crystal  system  functional  remark  result
polar orthorhombic (Pca21) Hf0.5Zr0.5O2 with Sn on 18.8% of the cation sites  zero stress, single Hf13Zr13Sn6O64 SQS, lowest-energy unconstrained switching path found, 32 f.u. reversed  r2SCAN+rVV10  the saddle is unconfirmed  volume per cation site (at the transition state) 35.41 Å³; calculated band gap (at the transition state) 4.55 eV
ferroelectric orthorhombic phase of HfO2 with 25% Zr on cation sites, the dopants filling neighbouring cation layers perpendicular to [100] one after another  Pbcm-mediated uniform switching, O displaced through the metal planes, Hf24Zr8O64 supercell, no external stress  r2SCAN+rVV10  -  volume per cation site (at the transition state) 32.45 Å³; calculated band gap (at the transition state) 4.74 eV
wurtzite Al0.67Sc0.33N alloyed with Ga at 8.33% of the cation sites  (0001) film biaxially strained by +3%, one Al28Sc16Ga4N48 SQS, P reversal in 48 f.u., lowest path found, path unconstrained  r2SCAN+rVV10  -  volume per cation site (at the transition state) 23.26 Å³; c/a ratio (at the transition state) 1.411; calculated band gap (at the transition state) 2.55 eV
In,Nb-codoped polar orthorhombic HfO2 (Pca2₁) with 12.5% In and 12.5% Nb on the cation sites  σ = 0, single SQS configuration, Hf24In4Nb4O64  r2SCAN+rVV10  -  volume per cation site 33.10 Å³; mean polar displacement of the anions from their fluorite sites 0.283 Å
polar orthorhombic (Pca21) HfO2 with Y on 6.25% of the cation sites, compensating vacancies on 1.56% of the O sites and uncompensated vacancies on 1.56% of the O sites  stress-free, one quasi-random Hf30Y2O62 cell, lowest unconstrained path found for polarization reversal in 32 formula units  r2SCAN+rVV10  -  volume per cation site (at the transition state) 33.09 Å³; calculated band gap (at the transition state) 1.64 eV
polar orthorhombic (Pca21) Hf0.5Zr0.5O2 with Ca on 3.12% of the cation sites and compensating vacancies on 1.56% of the O sites  (111) film at 0% biaxial strain, one quasi-random Zr16Hf15CaO63 cell, lowest unconstrained path found for polarization reversal in 32 formula units  r2SCAN+rVV10  -  volume per cation site (at the transition state) 33.55 Å³; calculated band gap (at the transition state) 4.43 eV
P21/c monoclinic phase of Hf0.5Zr0.5O2 with Y dopants at 6.25% of cation sites and charge-neutralizing O vacancies at 1.56% of sites  +2% biaxial strain relative to the polar phase's (111) plane, lowest-energy orientation for this phase, one Hf15Zr15Y2O63 SQS cell  r2SCAN+rVV10  -  volume per cation site 33.95 Å³; mean in-plane stress (positive if tensile) -2.7 GPa
P42/nmc-phase HfO2 with 75% Zr on the cation sublattice, dopants filling neighbouring cation planes one by one, the planes normal to the c axis of the polar phase  Zr24Hf8O64 supercell, zero stress  r2SCAN+rVV10  -  volume per cation site 33.42 Å³
wurtzite GaN with Sc on 50% of the cation sites  (0001) film at -1% biaxial strain, one quasi-random Ga24Sc24N48 cell, lowest unconstrained path found for polarization reversal in 48 formula units  r2SCAN+rVV10  -  volume per cation site (at the transition state) 25.25 Å³; c/a ratio (at the transition state) 1.552; calculated band gap (at the transition state) 2.93 eV
t-HfO2 (space group P42/nmc) with 6.25% Sc on cation sites, 1.56% compensating V_O and 1.56% uncompensated V_O, each per O site  σ = 0, single SQS configuration, Hf30Sc2O62  r2SCAN+rVV10  the tetragonal cell is distorted, and is tetragonal only on average  volume per cation site 33.00 Å³
antipolar orthorhombic Hf0.5Zr0.5O2 (space group Pbca) in which scandium substitutes for 6.25% of the cations and fluorine for 3.12% of the anions  σ = 0, single SQS configuration, Hf15Zr15Sc2O62F2  r2SCAN+rVV10  -  volume per cation site 33.26 Å³
Y,Ta-codoped polar orthorhombic ZrO2 (Pca2₁) with 6.25% Y and 6.25% Ta on the cation sites  -2% biaxial strain relative to the polar phase's (001) plane, lowest-energy orientation for this phase, one Zr28Y2Ta2O64 SQS cell  r2SCAN+rVV10  -  volume per cation site 33.96 Å³; mean in-plane stress (positive if tensile) -0.8 GPa
(Li, B)-codoped w-ZnO with Li on 16.7% and B on 16.7% of cation sites  fully relaxed, one Zn32Li8B8O48 SQS, uniform switching through the layered hexagonal (P6_3/mmc) structure  r2SCAN+rVV10  -  volume per cation site (at the transition state) 20.50 Å³; c/a ratio (at the transition state) 1.345; calculated band gap (at the transition state) 1.68 eV
tetragonal Hf0.5Zr0.5O2 (P42/nmc) doped with nitrogen on 9.38% of the anion sites, charge-balanced by oxygen vacancies on 4.69% of the O sites  σ = 0, single SQS configuration, Hf16Zr16O55N6  r2SCAN+rVV10  -  volume per cation site 33.05 Å³
orthorhombic Pca2₁ Hf0.5Zr0.5O2  (111) thin film under -1% biaxial strain, one quasirandom Hf16Zr16O64 supercell  r2SCAN+rVV10  -  volume per cation site 33.11 Å³; mean polar displacement of the anions from their fluorite sites 0.294 Å; mean in-plane stress (positive if tensile) -4.1 GPa
wurtzite AlN with Si on 12.5% of the cation sites and compensating vacancies on 4.17% of the cation sites  stress-free, one quasi-random Al40Si6N48 cell, lowest unconstrained path found for polarization reversal in 48 formula units  r2SCAN+rVV10  -  volume per cation site (at the transition state) 20.75 Å³; c/a ratio (at the transition state) 1.620; calculated band gap (at the transition state) 3.30 eV
Ce-doped monoclinic HfO2 (P21/c) with 6.25% of cation sites substituted  -2% biaxial strain relative to the polar phase's (111) plane, lowest-energy orientation for this phase, one Hf30Ce2O64 SQS cell  r2SCAN+rVV10  the monoclinic phase is strongly distorted  volume per cation site 34.53 Å³; mean in-plane stress (positive if tensile) -3.4 GPa
polar orthorhombic (Pca21) ZrO2 with In on 6.25% of the cation sites and Nb on 6.25% of the cation sites  stress-free, one quasi-random Zr28In2Nb2O64 cell, uniform polarization reversal with oxygen crossing the cation planes, through Pbcm  r2SCAN+rVV10  -  volume per cation site (at the transition state) 33.00 Å³; calculated band gap (at the transition state) 3.78 eV
(Zn, Ti)-codoped w-AlN with Zn on 4.17% and Ti on 4.17% of cation sites  σ = 0, single SQS configuration, Al44Zn2Ti2N48  r2SCAN+rVV10  -  volume per cation site 21.00 Å³; c/a ratio 1.598; mean internal parameter u 0.3821
wurtzite AlN with Sr on 12.5% of the cation sites and Si on 12.5% of the cation sites  stress-free, one quasi-random Al36Sr6Si6N48 cell  r2SCAN+rVV10  -  volume per cation site 22.47 Å³; c/a ratio 1.603; mean internal parameter u 0.3817
Gd–Ti co-doped polar o-phase Hf0.5Zr0.5O2 (Pca2_1) with Gd on 6.25% and Ti on 3.12% of cation sites, compensated by vacancies on 1.56% of O sites  σ = 0, Zr15Hf14Gd2TiO63 SQS (one configuration), homogeneous P reversal through P4_2/nmc  r2SCAN+rVV10  4f levels left out  volume per cation site (at the transition state) 33.79 Å³; calculated band gap (at the transition state) 3.25 eV
antipolar orthorhombic (Pbca) HfO2 with Y on 3.12% of the cation sites and F on 1.56% of the anion sites  stress-free, one quasi-random Hf31YO63F cell  r2SCAN+rVV10  -  volume per cation site 33.08 Å³
polar orthorhombic (Pca21) HfO2 with Sr on 9.38% of the cation sites and compensating vacancies on 4.69% of the O sites  stress-free, one quasi-random Hf29Sr3O61 cell  r2SCAN+rVV10  the polar phase is strongly distorted  volume per cation site 34.09 Å³; mean polar displacement of the anions from their fluorite sites 0.202 Å
polar orthorhombic (Pca21) Hf0.5Zr0.5O2 with Si on 6.25% of the cation sites  (001) thin film under -3% biaxial strain, one quasirandom Hf15Zr15Si2O64 supercell  r2SCAN+rVV10  -  volume per cation site 32.18 Å³; mean polar displacement of the anions from their fluorite sites 0.280 Å; mean in-plane stress (positive if tensile) -11.0 GPa
antipolar orthorhombic (Pbca) HfO2 with La on 3.12% of the cation sites, Sc on 3.12% of the cation sites and compensating vacancies on 1.56% of the O sites  stress-free, one quasi-random Hf30LaScO63 cell  r2SCAN+rVV10  -  volume per cation site 33.16 Å³
wurtzite Al0.75Sc0.25N alloyed with Ga at 16.7% of the cation sites  (0001) film biaxially strained by -2%, one Al28Sc12Ga8N48 SQS, P reversal in 48 f.u., lowest path found, path unconstrained  r2SCAN+rVV10  -  volume per cation site (at the transition state) 22.68 Å³; c/a ratio (at the transition state) 1.655; calculated band gap (at the transition state) 3.65 eV
polar orthorhombic (Pca21) HfO2 with Gd on 12.5% of the cation sites and compensating vacancies on 3.12% of the O sites  (111) film at +2% biaxial strain, one quasi-random Hf28Gd4O62 cell  r2SCAN+rVV10  -  volume per cation site 34.73 Å³; mean polar displacement of the anions from their fluorite sites 0.220 Å; mean in-plane stress (positive if tensile) 5.5 GPa
(Ga, Y)-codoped w-AlN with Ga on 16.7% and Y on 16.7% of cation sites  σ = 0, single SQS configuration, Al32Ga8Y8N48  r2SCAN+rVV10  -  volume per cation site 23.17 Å³; c/a ratio 1.580; mean internal parameter u 0.3856
wurtzite AlN co-doped with Ti on 8.33% of cation sites and C on 8.33% of anion sites  σ = 0, single SQS configuration, Al44Ti4C4N44  r2SCAN+rVV10  -  volume per cation site 21.21 Å³; c/a ratio 1.586; mean internal parameter u 0.3843
Y,Ta-codoped polar orthorhombic ZrO2 (Pca2₁) with 3.12% Y and 3.12% Ta on the cation sites  σ = 0, single SQS configuration, Zr30YTaO64  r2SCAN+rVV10  -  volume per cation site 33.96 Å³; mean polar displacement of the anions from their fluorite sites 0.287 Å
(Mg, Ta)-codoped w-AlN with Mg on 25% and Ta on 12.5% of cation sites  σ = 0, single SQS configuration, Al30Mg12Ta6N48  r2SCAN+rVV10  -  volume per cation site 22.64 Å³; c/a ratio 1.570; mean internal parameter u 0.3865
wurtzite AlN alloyed with B at 16.7% of the cation sites  (0001) film biaxially strained by -3%, one Al40B8N48 SQS, P reversal in 48 f.u., lowest path found, path unconstrained  r2SCAN+rVV10  -  volume per cation site (at the transition state) 18.89 Å³; c/a ratio (at the transition state) 1.739; calculated band gap (at the transition state) 4.44 eV